Calculated properties

ZnSe/MgS heterojunction, (001) orientation, at the in-plane lattice constant of GaAs by HSE06+SOC => electron barrier from the first layer into the second 0.582 eV, hole barrier from the first layer into the second 1.63 eV, calculated first layer's gap 2.32 eV, calculated second layer's gap 4.53 eV
bilayer of NbTe<sub>2</sub>I<sub>2</sub> by r2SCAN+rVV10 (remark: this method failed a lab check: work of separation) => work of separation 0.239 J/m²